Calculated properties

## rutile-phase TiO2, (110) film at +3% biaxial strain, space group Ima2, the ideal rutile cell's axes a ≤ b
DFT (LDA) results
remark: not checked against measurements; the cell is polar, so this may be a frozen ferroelectric's response; undoped rutile TiO2 comes out much too soft
polarization estimated from nominal ionic charges: 11.1 μC/cm²

## perovskite-type SrTiO3 in which zirconium replaces 1 of the titanium atoms in 4 formula units, film orientation: (110), biaxial strain: 0%, SG: P1, axes: pseudocubic, a ≤ b
DFT-PBEsol results
remark: not checked against measurements; for one orientation of the dopants; the cell is polar, so this may be a frozen ferroelectric's response; omits the quantum motion that keeps real SrTiO3 non-polar; includes local shifts around the defects
polarization estimated from nominal ionic charges: 15.6 μC/cm²